First-principles data

Calculations on Na₂AuAs (Cmcm) (temperature: 600, bands: hse06, carriers: electrons, doping: 19) with strained cells' stresses (r2SCAN+rVV10) yield an input longitudinal modulus for the AMSET calculation of 62 GPa.
Calculations on InGa₂SnO₆ (Pnnm) with DFT-r2SCAN yield a plasma energy (minimum over polarisation directions) of 0.61 eV, a ratio of the second-largest to the largest principal plasma energy of 0.41, a total solar absorptance of a smooth, flat surface of 70 %, a visible light transmission (VLT) at 10 nm film thickness of 93 %, a plasmonic quality factor −ε1/ε2 at 633 nm of 0.14 and a reflectance at 633 nm of 22 %.
Calculations on NiSn(BO3)2 (R-3) with r2SCAN+U (remark: without scattering by spins) yield a lattice thermal conductivity along the a axis at 300 K from the Boltzmann transport equation with r2SCAN+U of 18.33 W m-1 K-1, a κ_lat,b (300 K, BTE, r²SCAN+U) of 18.33 W m-1 K-1, a phonon thermal conductivity in the c direction at 300 K from the BTE with r2SCAN+U force constants of 14.60 W m-1 K-1, a maximum directional κL at 300 K from the r2SCAN+U phonon Boltzmann transport equation of 18.33 W m-1 K-1 and an orientation-averaged κph at 300 K with all elements monoisotopic (Boltzmann transport, r2SCAN with a Hubbard U correction) of 17.81 W m-1 K-1.
Calculations on a ZnSc₂₆N₂₇(100) slab (Fm3̄m) with DFT-r2SCAN yield a γ_surf of 1.32 J/m².
Calculations on a LaIrSb₃(111) slab (Pbcm) with DFT-r2SCAN yield an E_vac − EF of 3.92 eV.
With DFT-r2SCAN, we obtain for ScSbO₄ (P2₁/c) a volume per atom of 11.8 Å³/atom.
With r2SCANh, we obtain for ScSbS₃ (Pnma) an ε_inf of 8.63, a lowest optical phonon frequency at Γ of 60 1/cm and a highest zone-centre vibrational frequency including the LO shift of 387 1/cm.
With DFT-r2SCAN, we obtain for a Be₂PH(011̄2) slab (R3̄m) a γ_surf of 0.05 J/m².
Calculations on RbTaS₂ (P6₃/mmc) with DFT-r2SCAN yield an ε∞ (r2SCAN) of 10.07.
Calculations on SrLa3Sb4Te4 (P4mm) with r2SCAN+rVV10 yield a volume per atom of 31.4 Å³/atom.
With DFT-r2SCAN, we obtain for ScNi₄As₂ (P4₂/mnm) a ΔHf of -0.61 eV atom⁻¹.
Calculations on InSb₃O₆ (Ia3̄) with DFT-HSE06 yield a theoretical Eg of 2.93 eV.
Calculations on LiCuFeSnS₄ (I4̄) with DFT-r2SCAN yield a theoretical min. direct gap of 0.56 eV.
With DFT-r2SCAN, we obtain for SrCa3Al3Si5 (Pmm2) a bulk modulus B of 62 GPa.
With r2SCAN+DMFT at 600 K with no U on the anions, we obtain for Ti₄ON₄ (I4/mmm) (double counting: following, bands: r2scan, kelvin: 600, wavelength: 633) a PM-phase bandgap Eg in the DMFT calculation of optical spectra of 0.0 eV, a reflectance at a wavelength of 633 nm from dynamical mean-field theory of 18 %, a DMFT absorption coefficient at 633 nm of 16.8 per μm, a DMFT optical conductivity integrated up to 0.5 eV, normalized to the band-structure value of 91 %, an α_sol (flat metal surface, DMFT) of 56 % and a T_vis of a 10 nm film from DMFT of 72 %.
Calculations on BiMgAlS4 (P4/nnc) with DFT-r2SCAN yield an ε_inf of 7.00, a lowest optical phonon frequency at Γ of 25 1/cm, a highest zone-centre vibrational frequency including the LO shift of 475 1/cm, an ω_min of the polar optical modes of 32 1/cm and a Δn(0) of 2.84.